First-principles data

Q: What does r²SCAN+rVV10 give for a C atom (bonded to 2 H, C and Al; one of 3 alike) of intact adsorbed AlEt3 on β-Si3N4(0001) surface with 6.0 F and 6.0 NH per nm² (at a coverage of 0.67/nm²) (remark: at best metastable, as a reacted form is lower)?
A: The length of the C–H bond is 1.10 Å, the C–C bond length is 1.54 Å, the length of the C–Al bond is 1.97 Å and the vertical distance above the highest heavy atom of the adsorbate-free surface is 2.5 Å.

Task: estimate the r²SCAN+rVV10 result for a C atom (bonded to 3 H and Si; one of 3 alike) of intact adsorbed SiMe3(NMe2) on bare (101) surface of anatase TiO2 (at a coverage of 0.86/nm²).
Answer: length of the C–H bond 1.09 Å, length of the C–Si bond 1.88 Å and vertical distance above the highest heavy atom of the adsorbate-free surface 4.5 Å

Q: What does r²SCAN+rVV10 give for a C atom (in C2H5Zn; bonded to 3 H and C) of the adsorbed product of the step O-H* + ZnEt2 → O-ZnEt* + C2H6 on Si0.5Ge0.5(100), with OH on each dimer's Si and H on its Ge, on alternate sides of the row (coverage 0.82 per nm²) (remark: one random arrangement of the alloy; the product may have lower forms)?
A: The length of the C–H bond is 1.09 Å, the C–C bond length is 1.53 Å and the vertical distance above the highest heavy atom of the adsorbate-free surface is 2.5 Å.

Q: What does r²SCAN+rVV10 give for a C atom (in C6H17HfN2O; bonded to 3 H and C; one of 2 alike) of the adsorbed product of the step O-Hf(NEtMe)3* + H2O → O-Hf(NEtMe)2(OH)* + HNEtMe (earlier: Hf(NEtMe)4 binds at O-H and loses NEtMe as HNEtMe) on hydroxylated monoclinic ZrO2(001), with 7.5 bridging OH per nm² (coverage 0.93 per nm²) (remark: the product may have lower forms)?
A: The length of the C–H bond is 1.09 Å, the C–C bond length is 1.53 Å and the vertical distance above the highest heavy atom of the adsorbate-free surface is 2.6 Å.